[r2SCAN meta-GGA] barium iridate (BaIrO3) [P6_3mc]: formation energy = -1.8 eV atom⁻¹